First-principles data

* H-covered 4H-SiC(0001) with bilayer steps, apart from the reacting sites, reaction SiF4(g) → SiF3* + F* (dissociative adsorption) at two neighbouring atoms of a step's edge (bare C and bare C), cell cross-section 2.62 nm² parallel to the surface: r²SCAN+rVV10 length of the new Si-C bond in the product 1.87 Å, length of the new F-C bond in the product 1.45 Å